Simulation summary

* C8H18N2O4 [C2/m], at 4 GPa: sX-LDA me* 1.48 m₀
* FeAcLiH6 [P3m1], -1% uniaxial strain along [0001]: hybrid DFT (HSE06) me* 0.98 m₀
* moissanite-6H (silicon carbide), +5.4% shear strain between [11-20] and [1-100]: DFT-PBEsol (remark: doubtful: the result may have an error that comes from the set-up or the analysis) me* 0.41 m₀ [expt.: unstrained SiC (6H, P63mc): electron mass 0.69 m_e]
* ordered GeSe0.75Te0.25 [Pm], -1.6% uniaxial strain along [010]: r2SCAN+rVV10 (remark: doubtful) me* 0.28 m₀
* RhRbS2 [R3m]: hybrid DFT (HSE06) me* 0.42 m₀
* Cd3HgS4 [Amm2], +1.5% biaxial strain in the (010) plane: DFT (r2SCAN) me* 0.13 m₀
* GeSi13 [Cm], -1.6% uniaxial strain along [010]: DFT (r2SCAN) me* 0.26 m₀
* C6H4F8N2O6 [P-1]: HISS (remark: doubtful) me* 7.51 m₀
* AgZnGaS3 [Cm], +1% biaxial strain in the (001) plane: DFT-PBEsol me* 0.14 m₀
* ScCsH2P2O8 [P2_1/c], +1.5% uniaxial strain along [100]: vdW-DF-C09 (remark: doubtful) me* 7.09 m₀
* HfSnS3Se [Pm]: HSE06+D3(BJ) me* 0.37 m₀
* MgCd2ZnTe4 [P-42m]: GAM me* 0.09 m₀